[r²SCAN] trigonal ordered CdSe0.75Te0.25 (space group P3m1), +1.5% strain applied along the [0001] axis: energy relative to the unstrained cell = 1.208 meV/atom, uniaxial stress, positive in tension = 0.861 GPa
[PBE] rhombohedral ordered In0.5Al0.5Sb (space group R3m), +4.5% shear, axes [11-20] and [0001]: energy relative to the unstrained cell = 4.405 meV/atom, shear stress = 0.942 GPa
[PET-MAD-S 1.6+D3(BJ) (machine-learned potential)] Sr2ZnTeO6 (space group C2/m), -0.75% biaxial strain in the (001) plane: energy relative to the unstrained cell = 1.134 meV/atom, mean in-plane stress, positive in tension = -1.975 GPa
[PBEsol] Sn2Ge3SiN8 (space group Cm), +0.5% biaxial strain in the (001) plane: energy relative to the unstrained cell = 0.819 meV/atom, mean in-plane stress, positive in tension = 2.446 GPa
[rigid-ion Morse (force field)] Ruddlesden-Popper Sr2SnO4 (space group I4/mmm), biaxially strained by -1% in the (001) plane: energy relative to the unstrained cell = 2.240 meV/atom, mean in-plane stress, positive in tension = -2.445 GPa
[revPBE+D3(BJ)] CdI2-type SnSe2, biaxially strained by +1.2% in the (0001) plane: energy relative to the unstrained cell = 2.398 meV/atom, mean in-plane stress, positive in tension = 1.276 GPa
[rigid-ion Morse (force field)] orthorhombic SnGeSi2O8 (space group Imm2), biaxially strained by -1% in the (001) plane: energy relative to the unstrained cell = 2.629 meV/atom, mean in-plane stress, positive in tension = -4.452 GPa
[r²SCAN] Cd2V2O7 (space group C2/m), -3.6% biaxial strain in the (001) plane: energy relative to the unstrained cell = 10.87 meV/atom, mean in-plane stress, positive in tension = -3.247 GPa
[PBE] In3Ga2As5 (space group I-4m2), -1% biaxial strain in the (100) plane: energy relative to the unstrained cell = 1.932 meV/atom, mean in-plane stress, positive in tension = -1.113 GPa
[PET-OMAD-S+D3(BJ) (machine-learned potential)] rhombohedral WS2, +3.6% shear, axes [1-100] and [0001]: energy relative to the unstrained cell = 2.260 meV/atom, shear stress = 1.303 GPa
[PBE+D3(BJ)] monoclinic Sb2S3 (space group C2/m), biaxially strained by +3% in the (001) plane: energy relative to the unstrained cell = 8.659 meV/atom, mean in-plane stress, positive in tension = 1.839 GPa
[PET-MAD-S 1.6 (machine-learned potential)] rhombohedral Zr5Al2C3 (space group R-3m), biaxially strained by -1% in the (0001) plane: energy relative to the unstrained cell = 3.310 meV/atom, mean in-plane stress, positive in tension = -3.254 GPa